DFT results

With DFT (r2SCAN), we obtain for Co3NiO6 (R3) (remark: doubtful: it includes the strain energy of another functional's geometry) an energy of mixing from Ni2O3 and Co2O3 in the R-3c structure of 11.62 meV/atom.